DFT results

r2SCAN gives S impurity at the Σ9 (114)[11̄0] symmetric tilt grain boundary in body-centered cubic Mo (solute at its minimum-energy site, area per solute 0.84 nm²) a nearest Mo neighbor distance of the S solute of 2.35 angstrom, a Bader charge of the S solute of -1.17 e and a V_Vor(S solute) of 14.0 Å³.